Computed values

According to DFT-r2SCAN, monoclinic Ti5NbC2 [Pm, #6] has a ΔH_f of -0.50 eV/atom. According to BLYP+D3, orthorhombic LiLa2O3H [Immm, #71] (remark: doubtful: it includes the strain energy of another functional's geometry) has a ΔH_f of -2.90 eV/atom. At the SOGGA level, tetragonal MoAl [P4/nmm, #129] shows a ΔH_f of -0.22 eV/atom. According to SG4, monoclinic CuAg4Au3Al [Cm, #8] (remark: doubtful: it includes the strain energy of another functional's geometry) has a ΔH_f of -0.10 eV/atom. At the PET-OMAD-S (machine-learned potential) level, CaY3Zr2N6 [C2/m] shows a ΔH_f of -1.82 eV/atom. At the DFT-PBEsol level, tetragonal Zr4CoAg [P4/mmm, #123] shows a ΔH_f of -0.17 eV/atom. According to MACE-MPA-0 (machine-learned potential), hexagonal Hf6PtP2 [P-62m, #189] has a ΔH_f of -0.85 eV/atom. According to N12, MnFe3Te4 [P-43m] (remark: not the ground state; doubtful: it includes the strain energy of another functional's geometry) has a ΔH_f of 0.06 eV/atom. At the DFT (LDA) level, tetragonal LaPb [I41/amd, #141] (remark: doubtful: it includes the strain energy of another functional's geometry) shows a ΔH_f of -0.58 eV/atom. According to rMS-RPBEl, hexagonal TaW2 [P63/mmc, #194] (remark: doubtful: it includes the strain energy of another functional's geometry) has a ΔH_f of 0.10 eV/atom. According to SevenNet-l3i5 (machine-learned potential), tetragonal Zr2BiO2 [I4/mmm, #139] has a ΔH_f of -2.03 eV/atom. At the MACE-MPA-0 (machine-learned potential) level, Sr2Pd3Au3Ga2 [C2/m] shows a ΔH_f of -0.60 eV/atom.